{"formula": "AlIn2Sc3N6", "sg": "Pmm2, #25", "case": "Ti_Sc center (site 2 of 3), site fraction 1/12", "xc": "r2SCAN", "remark": "doubtful: the moment doesn't fit the electron count, so bands are partly filled on this k-mesh", "M_tot per cell [μ_B]": 0.704, "largest atomic spin magnetic moment [μ_B]": 0.293}
{"formula": "InPt4Hf", "sg": "P21/m, #11", "case": "Co_Pt center (next to 3 Hf, 1 In and 8 Pt), site fraction 1/16", "xc": "PBEsol+DMFT", "maximum long-time d-shell magnetic moment in the paramagnetic phase [μ_B]": 1.350, "largest instantaneous d-shell magnetic moment [μ_B]": 1.740}
{"formula": "PbSr2Ge2", "sg": "Cmmm, #65", "case": "(100) facet, 8.1 Å slab", "xc": "r2SCAN", "E_vac − EF [eV]": 3.14}
{"formula": "Pt2Te2Se3S5", "sg": "P1", "xc": "r2SCAN+rVV10", "heat of formation [eV per atom]": -0.18}
{"formula": "Nb4Ti3Ta2", "sg": "Fmmm, #69", "xc": "r2SCAN", "volume [Å³ per atom]": 17.7}
{"formula": "Ba2SiS4", "sg": "Ama2", "xc": "LDA", "remark": "doubtful: it includes the strain energy of another functional's geometry", "heat of formation [eV per atom]": -1.69}
{"formula": "Au2Pd9Mn", "sg": "P4/mmm, #123", "case": "Zn_Au center, site fraction 1/4", "xc": "HSE06", "substitutional energy [eV]": -1.37}
{"formula": "Zn4Ba3Si4", "sg": "Immm, #71", "case": "Si_Zn (q = 0) center (4-fold site), calculated in a cell of 33 atoms", "xc": "optPBE-vdW", "electronic density of states near the Fermi level (within about 0.4 eV) [states/eV per atom]": 0.375}
{"formula": "Mg3YCu3", "sg": "P63/m", "xc": "r2SCAN", "heat of formation [eV per atom]": -0.12}
{"formula": "Bi9La2Sr", "sg": "P4/mmm, #123", "case": "Ge_Bi center (site 2 of 4), site fraction 1/18", "xc": "HSE06", "substitutional energy [eV]": 0.58}
{"formula": "B6N3P2As", "sg": "P3m1", "case": "neutral P-on-B antisite (site 5 of 6), 48-atom cell", "xc": "r2SCAN", "electronic density of states near the Fermi level (within about 0.4 eV) [states/eV per atom]": 0.098}
{"formula": "NiVLaP2", "sg": "I-4m2, #119", "case": "Sr_La center, site fraction 1/5", "xc": "PBEsol", "electronic density of states near the Fermi level (within about 0.4 eV) [states/eV per atom]": 0.744, "spin polarization near EF [%]": 7.75, "M_tot per cell [μ_B]": 5.768, "largest atomic spin magnetic moment [μ_B]": 0.850}
{"formula": "ScLu3H4O4Se4", "sg": "Cm, #8", "xc": "PBEsol", "heat of formation [eV per atom]": -1.94}
{"formula": "WSi4C5", "sg": "R3m", "xc": "PET-MAD-S 1.6 (machine-learned potential)", "C44 [GPa]": 116.9, "Poisson's ratio (Voigt–Reuss–Hill average)": 0.230}
{"formula": "Ga3PAs2", "sg": "Cmc21, #36", "case": "(110) facet, 11.6 Å slab", "xc": "HSE12", "calculated electronic band gap [eV]": 2.15}
{"formula": "Zn3Ag4", "sg": "I4/mmm, #139", "case": "(100) facet, 4.6 Å slab", "xc": "PBEsol", "average nearest-neighbour interatomic distance [angstrom]": 2.641, "film thickness measured between the outermost atomic centers [angstrom]": 3.214, "shortest interatomic distance [angstrom]": 2.575}